compound, system, theory, remark, initial-state ΔBE(O 1s) vs. the O mean in the defect-free film [eV], initial-state oxygen 1s core-electron binding energy minus that of the same atom without the defect [eV]
amorphous phase of In-Ga-Zn-O with 3:2:1 cation stoichiometry, "O atom (bonded to 3 In and 1 Zn; 2.45 Å from the defect) at an O vacancy holding one H (charge -1; as H on metal; the missing O was bonded to 1 In, 1 Ga and 2 Zn; nearest metals Ga at 1.8 Å, Zn at 1.8 Å, In at 2.4 Å, Zn at 2.4 Å and Ga at 2.6 Å)", r2SCAN, "not checked against measurements; a learned potential made the glass; it may ionize in a larger cell; metals trap two of the electrons, and in HSE06 such forms are almost never as stable as charge +1; without the cell's charged background, about 0.2 eV higher per unit of positive charge; with the core hole its sign may differ", 0.20, 0.27
Ga-Zn-O in the amorphous phase (Ga:Zn at. ratio 1:2), "O atom (bonded to 4 Zn; 2.83 Å from the defect) at an O vacancy holding one H (charge -1; as H on metal; the missing O was bonded to 1 Ga and 3 Zn; nearest metals Zn at 1.3 Å, Ga at 1.7 Å, Zn at 2.0 Å, Zn at 2.1 Å and Zn at 3.2 Å)", r2SCAN, "not checked against measurements; a learned potential made the glass; it may ionize in a larger cell; metals trap two of the electrons, and in HSE06 such forms are almost never as stable as charge +1; without the cell's charged background, about 0.2 eV higher per unit of positive charge; with the core hole its sign may differ", -0.31, -0.24